First-principles data

## O hop at Si(111)/SiO<sub>2</sub> (interface model A, path O–Si⁴⁺–O around site 12, θ(Si–O–Si) = 133°, 130°)
PET-MAD (a learned potential) results
hop reaction energy (E<sub>FS</sub> − E<sub>IS</sub>): -0.692 eV
migration barrier: 0.27 eV

## B hopping along Si³⁺-Si³⁺-O at a Si(001)/SiO2 interface, model B (entry 68: Si-Si 2.26 Å, Si-O-Si 167°)
HSE06 (VASP, on a learned potential's structure, smearing ev: 0.1) results
hop reaction energy (E<sub>FS</sub> − E<sub>IS</sub>): -2.45 eV
migration barrier: 0 eV